First-principles data

| compound | space group | theory | shear modulus G [GPa] | modulus of elasticity [GPa] |
|---|---|---|---|---|
| CoGe | P6/mmm | r²SCAN | 106 | 265 |
| LiNi4Be3 | Im-3m | r²SCAN | 113 | 278 |
| Cs3Bi2Sb5 | P41 | r2SCAN+rVV10 | 4 | 10 |
| HfZrO3S | P21/c | r²SCAN | 91 | 228 |
| Ti3Ru2OsP3 | Cm | r2SCAN+rVV10 | 111 | 289 |
| NaMo2O4 | P-1 | r2SCAN+U | 40 | 100 |
| LiMoRuIn | F-43m | r2SCAN+rVV10 | 60 | 162 |
| HfRu2Ir2Ga3 | I-42d | r2SCAN+rVV10 | 113 | 293 |
| rhodium monoboride | P-6m2 | r²SCAN | 66 | 184 |
| LiCu2Ge | Fm-3m | r²SCAN | 46 | 121 |
| LuHfPbC | P63mc | GGA-PBEsol | 75 | 184 |
| ZnAl2SnSb4 | I-42m | r²SCAN | 30 | 75 |